* third transition state in the aqueous cleavage of the Si-O bond of Si(OH)3-OH by HF2⁻, 6 further explicit waters, etchant at 1 mol/L, associative path; at this point: Si-O breaks: B3LYP-D4/C-PCM internuclear distance of the scissile Si–O bond to the leaving group 2.262 angstrom, imaginary frequency (absolute value) 145 cm^-1
* anatase (TiO₂), N_O center, N↑ − N↓ equivalent to 2 μB at q = +3 and 1 μB at q = +2, higher-lying local minimum at q = +3: hybrid DFT (HSE06) (remark: one charge is never the lowest (negative U); such energies were too low in their lab check) vertical photoluminescence energy for electron capture at charge +3 0.73 eV
* individual nickel atom adsorbed on the (111) surface of rhodium under an equibiaxial compressive strain of 3%: DFT (PBEsol) (remark: the same calculation in r2SCAN+rVV10 missed its lab check on metal adatoms; functionals disagree on its spin) energy of adsorption from the free atom (negative for stable adsorption) -4.272 eV
* the aqueous cleavage of the Si-O bond of SiF3-OSi(OH)3 (a cluster model of SiO2) by H3PO4, no further explicit waters, etchant at 1 mol/L, associative path: ωB97M-V/SMD//B3LYP-D4 (remark: this method missed its lab check; in ωB97M-V/SMD it lies below a neighboring minimum, so is no barrier from that side) G_rel of the 2nd TS (H transfer, 25 °C, reference: reactants at infinite separation) 44.0 kJ mol⁻¹